Computed values

1. Pt3Ge in C2/m: DFT-PBE atomic volume 15.8 Å3/atom
2. tetragonal Mg2ZrSnO6 in P4/mmm: SevenNet-l3i5 (machine-learned potential) Hill shear modulus 62.75 GPa, Hill-averaged Young's modulus 166.3 GPa, elastic stiffness coefficient c11 241.9 GPa, elastic stiffness coefficient c12 160.0 GPa, elastic stiffness coefficient c13 84.85 GPa, elastic stiffness coefficient c33 286.4 GPa
3. rhombohedral ZnGeN2 in R3m, under biaxial strain of +1.6% in the (0001) plane: PBEsol0 theoretical energy band gap 1.10 eV; vs experiment: unstrained ZnGeN2 (Pna21): band gap = 3.3 eV (approximate value)
4. orthorhombic Ba2Sb in Pnma: PET-OMAD-S (machine-learned potential) Hill shear modulus 12.27 GPa, Hill-averaged Young's modulus 31.39 GPa, νH 0.280, aggregate compressional wave velocity VP 2.709 km/s, shear sound speed (polycrystalline) 1.498 km/s, Debye temperature derived from elastic moduli 145.1 K
5. rock-salt HfC in Fm-3m: DFT (LDA) atomic volume 12.0 Å3/atom
6. tetragonal ordered Hf0.25Zr0.75O2 in I-42m: DFT-PBE effective mass of electrons 0.80 m₀
7. cubic perovskite CsSrF3: LAK theoretical energy band gap 6.95 eV
8. tetragonal ordered Ga0.5Al0.5Bi in P-4m2, ε_[001] = +1%, uniaxial: DFT (LDA) (remark: without LO-TO splitting) highest Γ-point phonon frequency 298 cm^-1
9. Cd2ZnS3 in P3m1: MACE-MPA-0 (machine-learned potential) softest optical mode frequency at q = 0 (negative if unstable) 35.93 cm^-1
10. cubic Mg3As2 in Pn-3m: HSE06@PBE theoretical energy band gap 1.40 eV; vs experiment: Mg3As2 (cubic, Ia-3): band gap = 2.6 eV
11. SnSi6Ge7 in R3, -0.8% biaxial strain in the (0001) plane: PET-OMat-S (machine-learned potential) atomic volume 22.6 Å3/atom
12. orthorhombic Pt3GeSi in Cmcm, -3% equibiaxial strain in (001), other strain components zero: MACE-MPA-0 (machine-learned potential) elastic strain energy 41.02 meV/atom, direction-averaged in-plane stress σip (positive for tension) -15.33 GPa
13. PtPd2Cd in C2/m, +0.75% biaxial strain in the (100) plane: DFT-PBE density of electronic states g(E) within roughly 0.2 eV on either side of the Fermi level 0.850 states/eV per atom, average Fermi velocity 3.296 10⁵ m/s
14. ordered Mo0.25W0.75Se2, two-dimensional (2D) nanosheet: GFN1-xTB (tight binding) mh* (harmonic average over directions) 0.883 m₀
15. orthorhombic CrCl2 in Pnn2: optB88-vdW magnetization M 0.00 μB/atom
16. trigonal HfTiWN3 in P3m1: PET-OMAD-S (machine-learned potential) atomic volume 10.2 Å3/atom
17. CdTe, under biaxial strain of +2% in the (111) plane: PET-MAD-S 1.6+D3(BJ) (machine-learned potential) elastic strain energy 5.399 meV/atom, direction-averaged in-plane stress σip (positive for tension) 1.280 GPa
18. PtTe2, two-dimensional (2D) nanosheet, uniaxial Δa/a0 = +1.5%, with a the shortest lattice vector: PBE0@PBE EA 3.78 eV
19. orthorhombic TaSnS4 in Cmmm, P = 3 GPa: DFT (r2SCAN) density of electronic states g(E) within roughly 0.2 eV on either side of the Fermi level 0.251 states/eV per atom
20. rhombohedral ordered Al0.5In1.5O3 in R3: SevenNet-0 (machine-learned potential) elastic stiffness coefficient c44 59.82 GPa, νH 0.323, aggregate compressional wave velocity VP 6.167 km/s, shear sound speed (polycrystalline) 3.151 km/s, Debye temperature derived from elastic moduli 458.9 K
21. GeSe2, two-dimensional (2D) nanosheet, +0.8% in-plane biaxial strain: PET-MAD-S 1.6 (machine-learned potential) elastic strain energy 1.454 meV/atom, mean normal membrane stress (tension positive) 0.763 N/m
22. trigonal AlBNSb in P3m1: DFT (LDA) E_f -0.05 eV per atom
23. monoclinic ordered In0.625Ga0.375Se0.625S0.375 in Pm, under biaxial strain of +2% in the (001) plane: SevenNet-0+D3(BJ) (machine-learned potential) atomic volume 27.4 Å3/atom
24. orthorhombic ordered NbW0.5Mo0.5S4 in Pmm2: GFN1-xTB (tight binding) (remark: doubtful: it relaxed to a cell whose proportions differ from the given one's by over 8%; without LO-TO splitting) highest Γ-point phonon frequency 414 cm^-1
25. HgSTe4 in Pmmn: MACE-MPA-0 (machine-learned potential) (remark: without LO-TO splitting) highest Γ-point phonon frequency 205 cm^-1
26. trigonal Sn3Se2Te in P-3m1, +1.5% equibiaxial strain in (0001), other strain components zero: DFT-PBEsol softest optical mode frequency at q = 0 (negative if unstable) -25.57 cm^-1
27. rhombohedral ordered LiTa0.5Nb0.5O3 in R-3: DFT-PBE B0 143 GPa
28. cubic LaRh3B in Pm-3m: MACE-MPA-0 (machine-learned potential) softest optical mode frequency at q = 0 (negative if unstable) 102.7 cm^-1
29. orthorhombic ordered Hf0.75Ti0.25N in Pmm2, ε_[001] = -1.5%, uniaxial: DFT (r2SCAN) first-shell Ti bond distance (max.) 2.213 Å, average lateral strain 0.324 %
30. rhombohedral ordered Ge1.5Si1.5N4 in R3, under biaxial strain of +1.6% in the (0001) plane: PET-MAD-S 1.6 (machine-learned potential) atomic volume 10.6 Å3/atom
31. WTaGe2Si2 in P4mm: MACE-MPA-0 (machine-learned potential) E_f -0.20 eV per atom
32. monoclinic ZnSiO3 in C2/m: r2SCAN+rVV10 theoretical energy band gap 3.21 eV